DFT results

crystal  symmetry  theory  remark  result
MgSrSe₂  No. 160  PBEsol  -  harmonic mean of the directional hole effective masses 0.339 m_0; Voigt–Reuss–Hill shear modulus 29.12 GPa; Hill-averaged Young's modulus 73.78 GPa; elastic stiffness c11 86.50 GPa; elastic stiffness c12 37.95 GPa
Sr2CdO3  I4/mmm  r²SCAN  doubtful  harmonic mean of the directional hole effective masses 1.332 m_0
WPbCaO₆  No. 149  PBEsol  doubtful  harmonic mean of the directional hole effective masses 3.912 m_0
AgCuBa₂O₃  No. 8  r²SCAN  doubtful  harmonic mean of the directional hole effective masses 3.778 m_0
Li2TlPBr6  R-3  r²SCAN  -  harmonic mean of the directional hole effective masses 0.559 m_0
CsK₂SbO₄  No. 82  PBEsol+D3  doubtful  harmonic mean of the directional hole effective masses 2.662 m_0
YSi₂TaO₈  No. 119  LDA  -  harmonic mean of the directional hole effective masses 2.393 m_0
VCsOBr₃Cl  No. 1  rVV10  doubtful: two programs disagree under rVV10  harmonic mean of the directional hole effective masses 3.214 m_0
calcium trisulfide (CaS₃)  No. 41  WC  -  harmonic mean of the directional hole effective masses 0.616 m_0
Zn₃Cd₃S₄Se₂  No. 156  WC  -  harmonic mean of the directional hole effective masses 0.305 m_0
SrGeF6  R-3  LDA  doubtful  harmonic mean of the directional hole effective masses 8.014 m_0
Sr2TlInBr6  R3  r²SCAN  -  harmonic mean of the directional hole effective masses 8.126 m_0